First-principles data

crystal; symmetry; system; functional; result
vanadium nitride; P-6m2; Mn atom occupying a vanadium lattice site (Mn_V); optB86b-vdW on r2SCAN geometries; local magnetic moment on Mn 0 μB
TiB2; P6/mmm; Mn migration by the vacancy mechanism, on Ti's site, paired with a vacancy of Ti; PBEsol on r2SCAN geometries; Mn magnetic moment in the lowest-energy configuration 1.35 μB
Cu; Fm-3m; Mn-S pair (Mn on Cu's site and S on Cu's site), 108-site supercell, 2.50 Å apart, on lattice sites 2.53 Å apart, sharing 4 host neighbours; r2SCAN meta-GGA; "local magnetic moment on Mn 3.91 μB; local magnetic moment on S 0.00 μB"